At the DFT-r2SCAN level, NaCd2Zn2P3 (space group R-3m) shows a convex hull distance ΔE_hull of 0.0 meV atom⁻¹, an atomisation energy per atom of 2.38 eV atom⁻¹ and a ρ of 4.69 g/cm3.
According to DFT-r2SCAN, ordered Zr0.5Ti0.5B2 (space group P6/mmm) has a bare intraband plasma frequency ħω_p of 4.04 eV, a smallest principal Drude plasma energy ħω_p of 3.65 eV, a lowest bulk plasmon energy of 21.94 eV, an absorptance averaged over the solar spectrum in the opaque limit of 43 %, a daylight transmission at 10 nm thickness of 21 % and a hyperbolic window width of 0.00 eV.
According to DFT-r2SCAN, Ti4FeRu5 (space group P4/mmm) has an elastic stiffness C11 of 425 GPa, an elastic stiffness C12 of 135 GPa, an elastic stiffness C13 of 129 GPa, an elastic stiffness C33 of 424 GPa, an elastic stiffness C44 of 95.1 GPa and an elastic stiffness C66 of 103 GPa.
At the DFT-r2SCAN level, ScNb(PO4)2(SO4) (space group Cc) shows a ⟨V_Bader⟩(Sc) of 8.2 Å³, a ⟨V_Bader⟩(Nb) of 9.1 Å³, a ⟨V_Bader⟩(P) of 2.8 Å³, a ⟨V_Bader⟩(S) of 3.4 Å³ and a ⟨V_Bader⟩(O) of 16.6 Å³.